## monoclinic ordered Tl2Cd0.5Hg0.5Se2 (space group P2/m, #10)
r2SCAN meta-GGA results
mean distance from Hg to its 2 nearest neighbours: 2.470 Å
mean distance from Cd to its 2 nearest neighbours: 2.474 Å